Task: estimate the HSE06 ΔSCF on r2SCAN+rVV10 geometries result for an O atom (in C6H18N3O3Ti; bonded to 2 O) of the adsorbed product of the step O-Ti(NMe2)3* + O3 → O-Ti(NMe2)2(NMeCH2-OOOH)* (earlier: Ti(NMe2)4 binds at O-H and loses NMe2 as HNMe2) on hydroxyl-covered anatase TiO2(001) with a terminal OH density of 4.7 × 10¹⁴ cm⁻² (coverage 0.78 per nm²) (remark: its lab check passed, but had no case like this; the real surface's full reconstruction is left out; the product may have lower forms; less sure, as electrons probably drifted into a level that the hole pulls down).
Answer: O 1s BE (vs. E_vac of the adsorbate-free surface, one-point calibration to experiment) 540.46 eV and ΔEB(O 1s) relative to the substrate line 4.71 eV

Q: What does r2SCAN ΔSCF on r2SCAN+rVV10 geometries give for a surface O atom (bonded to H and Si, and to Mn of the adsorbate; level with the adsorbate-free surface's top heavy atom) beside the adsorbed product of the step O-H* + Mn(EtCp)2 → O-Mn(EtCp)* + EtCpH on SiO2(101) (α-cristobalite, single SiOH: 4.9 nm⁻²) (coverage 0.61 per nm²) (remark: its lab check passed, but had no case like this; the product may have lower forms)?
A: The O 1s BE (vs. E_vac of the adsorbate-free surface, one-point calibration to experiment) is 539.11 eV, the ΔEB(O 1s) relative to the substrate line is 1.14 eV, the initial-state component of the O 1s binding energy shift with respect to the substrate line is 0.95 eV and the O 1s core-level shift from the substrate line (final-state part only) is 0.19 eV.

Task: estimate the PBEsol ΔSCF on r2SCAN+rVV10 geometries result for a surface O atom (bonded to 3 Hf; 4.7 Å below the adsorbate-free surface's top heavy atom; one of 2 alike) beside intact adsorbed MgCp2 on fluorinated (-111) face of monoclinic-phase HfO2 carrying 18.3 fluorine atoms per square nanometer (coverage 0.76 per nm²) (remark: its lab check passed, but had no case like this; the surface is metastable, as it has a lower form; partly dissociated, with a bond stretched by over 18%; a bond of the surface opens).
Answer: O 1s BE (vs. E_vac of the adsorbate-free surface, one-point calibration to experiment) 537.37 eV and ΔEB(O 1s) relative to the substrate line -0.46 eV

Task: estimate the HSE06 ΔSCF on r2SCAN+rVV10 geometries result for a surface O atom (bonded to 3 Al; 2.5 Å below the adsorbate-free surface's top heavy atom; one of 2 alike) beside intact adsorbed acetic acid on hydroxylated (1-102) surface of α-Al2O3 with OH coverages of 4.1 nm⁻² (terminal) and 4.1 nm⁻² (bridging) (coverage 0.82 per nm²) (remark: a bond of the surface opens).
Answer: O 1s BE (vs. E_vac of the adsorbate-free surface, one-point calibration to experiment) 534.82 eV and ΔEB(O 1s) relative to the substrate line -0.94 eV